r²SCAN+rVV10 run on BiInTe [Pnma], at 300 K finished: median group velocity vg of the heat carriers in the direction of maximum thermal conductivity = 0.95 km s⁻¹, median phonon lifetime (heat-carrying modes, κ_max direction) = 37 ps
r²SCAN + spin-orbit coupling run on KTl [P6_3/mmc] (remark: The undoped crystal's own electrons and holes change the coefficient by 10 μV/K or more up to 10²⁰ per cm³ at 300 K, up to 10²⁰ at 600 K and up to 10²⁰ at 900 K, and the second set's often at heavier doping and lower temperature too. Those values, of which some even have their sign reversed, hang on the overlap, and on giving electrons and holes the same relaxation time. r2SCAN can close a real gap. HSE06 gives these bands no gap) finished: carrier concentration n = p in the undoped material at 300 K = 1.7e+19 cm⁻³, carrier concentration n = p in the undoped material at 600 K = 6e+19 cm⁻³, carrier concentration n = p in the undoped material at 900 K = 1.4e+20 cm⁻³
r²SCAN run on B20 nickel monosilicide [P2_13] finished: rms vibrational amplitude of nickel along a single axis at T = 298 K = 0.080 Å, rms vibrational amplitude of silicon along a single axis at T = 298 K = 0.075 Å
r²SCAN run on AgCuAl2Se4 [I-42m] finished: E_form = -0.71 eV per atom
r²SCAN run on Sn(SeO3)2 [P21/c] finished: low-frequency dielectric constant = 8.8
r²SCAN+rVV10 run on Ba3SrCa2Te6 [C2/m], at 600 K finished: median mean free path of heat-carrying phonons = 15 nm, median group velocity of heat-carrying phonons = 1.7 km s⁻¹, median heat-carrier lifetime = 8.2 ps
r²SCAN+rVV10 run on ordered Hg0.5Cd0.5Te [Pmn2_1], at 300 K finished: phonon thermal conductivity (κph) = 0.67 W/mK, lattice thermal conductivity without isotope scattering = 0.67 W/mK, lattice thermal conductivity of a polycrystal with 100 nm grains = 0.54 W/mK, thermal diffusivity of the lattice = 0.57 mm²/s, volumetric heat capacity at constant volume = 1.17 MJ/(m³ K), specific-heat-weighted anharmonic phonon linewidth in percent of frequency = 6.4
r²SCAN run on VSbO4 [I41md], at 600 K finished: phonon thermal conductivity (κph) = 13 W/mK, lattice thermal conductivity without isotope scattering = 13 W/mK, lattice thermal conductivity of a polycrystal with 100 nm grains = 8.5 W/mK, thermal diffusivity of the lattice = 3.8 mm²/s, volumetric heat capacity at constant volume = 3.44 MJ/(m³ K), specific-heat-weighted anharmonic phonon linewidth in percent of frequency = 1.7
r²SCAN run on Zn3TeO6 [R3] (remark: signs depend on the cell's orientation) finished: piezoelectric stress constant (e11) = 0.38 C/m2, piezoelectric stress constant (e14) = 0.00 C/m2, piezoelectric stress constant (e15) = 0.04 C/m2, piezoelectric stress constant (e22) = 0.20 C/m2, piezoelectric stress constant (e31) = 0.17 C/m2, piezoelectric stress constant (e33) = 0.85 C/m2
r²SCAN run on copper selenate [C2/c], at 300 K finished: lattice thermal conductivity along the a axis within a single 100 nm grain = 5.6 W/mK, b-axis lattice thermal conductivity of a single 100 nm grain = 1.8 W/mK, grain-interior phonon thermal conductivity parallel to c at 100 nm grain size = 4.3 W/mK
r²SCAN run on NaLuS2 [R-3m] finished: E_hull = 0.0 meV/atom, cohesive energy (E_coh) = 4.93 eV per atom, D_calc = 5.04 g/cm3
r²SCAN run on Eu2O3 [C2/m] finished: rms vibrational amplitude of europium along a single axis at T = 0 K = 0.033 Å, rms vibrational amplitude of oxygen along a single axis at T = 0 K = 0.061 Å